Calculated properties

Compound; Space group; Case; observed; Theory; Remark; Result
orthorhombic La1 Pd1; Cmcm; r2SCAN-optimized geometry with lattice parameters a < c < b; -; r2SCAN + Boltzmann transport with a constant relaxation time; this method missed its lab check on Hall coefficients for a constant mean free path; "weak-field ordinary Hall coefficient at 295 K with the magnetic field along the a axis -1.52 ×10⁻¹⁰ m³/C; weak-field ordinary Hall coefficient at 295 K with the magnetic field along the b axis 0.579 ×10⁻¹⁰ m³/C; 295 K low-field ordinary Hall coefficient (B along c, electrons negative, holes positive) -0.403 ×10⁻¹⁰ m³/C; orientation-averaged normal Hall coefficient at 295 K (low field, negative for n-type conduction) -0.448 ×10⁻¹⁰ m³/C"
amorphous In-Ga-Zn oxide (In:Ga:Zn = 5:1:6); -; O atom (bonded to 2 In and 1 Zn at 1.90 to 2.16 Å), defect-free, quenched sample 3; -; r2SCAN; "such values missed their lab check; a learned potential made the glass"; "¹⁷O QCC (C_Q) 4.49 MHz; quadrupolar asymmetry parameter ηQ 0.53"
short-circuited HfN(111)/Pca2_1-ZrO2(001)/HfN(111) heterostructure with each electrode terminated by its Hf plane; -; 8 cation monolayers, rocksalt HfN epitaxially strained to the ferroelectric, atomically sharp interfaces, monodomain, P referenced to the Fm-3m fluorite phase; -; r2SCAN+rVV10; not checked against measurements; "second in-plane principal strain ε2 of the electrode lattice-matched to the film (tension positive) -4.9 %; highest eigenvalue of the in-plane strain tensor of the electrode matched to the film (tension positive) -4.7 %"
Al(N(CH3)2)2(iPr-amd) adsorbed on Al-terminated θ-CuAl2(001); -; iPr-amd: N,N'-diisopropylacetamidinate; -; RPBE//rev-vdW-DF2; the same calculation in rev-vdW-DF2 missed its lab check; "adsorption energy E_ads (negative = bound) -0.11 eV; formation energy referenced to solid Al and gas-phase CH4, NH3 and H2 11.62 eV"
As1 Ga1; -; rhodium atom occupying a gallium lattice site (Rh_Ga); -; HSE06; "spin-orbit coupling matters here, and is left out; less sure for a partly filled d or f shell"; "(+1/0) CTL above the VBM 0.37 eV; (+1/0) CTL below the CBM 0.99 eV; (0/-1) CTL above the VBM 0.85 eV; (0/-1) CTL below the CBM 0.51 eV"
CCC(C)CCHCO(a) → CHCC(C)CC(a) + CO(a) on the ruthenium (10-11) surface; -; -; -; harmonic transition-state theory on RPBE//rev-vdW-DF2; -; "log10 kf(200 °C) in s⁻¹ 11.6; log10 kf(300 °C) in s⁻¹ 12.0; log10 kf(400 °C) in s⁻¹ 12.3; log10 of the site-normalized backward rate constant in s⁻¹ at unit coverages, 300 °C 1.3"
third intermediate in the aqueous cleavage of the Si-N bond of Si(OH)3-NHSiF3 (a cluster model of silicon nitride) by H3PO4; -; "3 further explicit waters, etchant at 1 mol/L, associative path; at this point: adduct"; -; ωB97M-V/SMD//B3LYP-D4; -; "Wiberg bond index of the Si–N bond to the leaving group 0.38; partial charge on the central Si from IAO population analysis 1.88 e; net atomic charge of the leaving N from IAO population analysis -1.00 e"
orthorhombic Si2 Zr1(131) slab; Cmcm; outer planes as cut: Zr/Si/Si/Zr at depths of 0.0/0.1/1.9/2.0 Å, axes: 3.7 × 14.8 × 3.7 Å; Si2 Zr1 (Cmcm): work function = 3.95 eV; RPBE//rev-vdW-DF2; not checked against measurements; E_vac − EF 3.2 eV
gaseous AlMe2(NMe2); -; name: (dimethylamido)dimethylaluminium; -; CCSD(T)//ωB97X-D3(BJ); -; vertical ionisation energy (VIE) 8.27 eV
gaseous Zr(OH)⁺; -; triplet, cation of: hydroxozirconium; -; B2GP-PLYP-D3(BJ)//ωB97X-D3(BJ); the singlet is spin-contaminated, so the true gap is probably about twice this; ΔE_elec(singlet − triplet) 0.23 eV
Ga1 P1; -; chlorine atom occupying a phosphorus lattice site (Cl_P), charge +2, atom: Ga with 3 P at 2.31 Å and 1 Cl at 2.68 Å, 2.7 Å from the defect; -; PBEsol ΔSCF on r2SCAN geometries; such values missed their lab check, which had only other elements; ΔBE(Ga 2p) vs. defect-free bulk 1.07 eV
hydroxylated monoclinic HfO2(-111) with 2.3 terminal and 2.3 bridging OH/nm²; -; "reaction O-H* + (O)2Hf(NEtMe)2* → (O)3Hf(NEtMe)* + HNEtMe (later ligand exchange; following O-H* + Hf(NEtMe)4 → O-Hf(NEtMe)3* + HNEtMe and then O-H* + O-Hf(NEtMe)3* → (O)2Hf(NEtMe)2* + HNEtMe; the grafted Hf is bonded to three O of the surface), 1.31 nm² surface cell"; -; ωB97M-V//r2SCAN+rVV10; "r2SCAN+rVV10 missed its lab check on barriers; a lower path may exist"; "ΔE‡ 1.32 eV; Ea,rev (from adsorbed products) 0.57 eV; overall energy barrier including desorption (largest rise from any state to a later one) 2.65 eV"
reaction Rh(acac)(CO)2(g) + 27/4 O2(g) → Rh(s) + 7 CO2(g) + 7/2 H2O(g); -; acac: acetylacetonate; -; r2SCAN+rVV10//rev-vdW-DF2; this method missed its lab check, putting depositions too far uphill; "ΔE_elec of reaction -28.24 eV; ΔG_rxn (200 °C, each gas at 1 bar) -29.60 eV; ΔG_rxn (300 °C, each gas at 1 bar) -29.90 eV; ΔG_rxn (400 °C, each gas at 1 bar) -30.21 eV"
12.5 cat% Al-doped polar orthorhombic HfO2 (Pca21) with charge-compensating vacancies on 3.12% of the oxygen sites and dopants sequentially filling neighboring cation layers perpendicular to the c axis; -; fully relaxed (zero stress), Hf28Al4O62 supercell, single ferroelectric domain, Voigt axes 1 ∥ long lattice vector and 3 ∥ P counted from fluorite; -; HSE06; not checked against measurements; "piezoelectric stress constant e33 -1.30 C m⁻²; piezoelectric stress constant e31 -2.50 C m⁻²; piezoelectric stress constant e32 -1.38 C m⁻²; piezoelectric stress constant e15 -0.49 C m⁻²; piezoelectric stress constant e24 0.72 C m⁻²"
interstitial H in amorphous In-Ga oxide (In:Ga = 1:5); -; mean over samples; -; DD-PBE0; "a learned potential made the glass; the activation energy is too high, to judge by measurements"; macroscopic migration barrier, highest saddle on the easiest long-range path minus deepest-site energy, q = +1 1.49 eV
ZnO; P63mc; Al on Zn's site at the inversion domain boundary of the type IDB* on (10-10), charge +1; -; PBEsol on r2SCAN geometries; not checked against measurements; "E_seg at the site nearest the fault plane, negative for binding 0.033 eV; segregation energy at the lowest-energy site near the fault (negative = bound) -0.109 eV"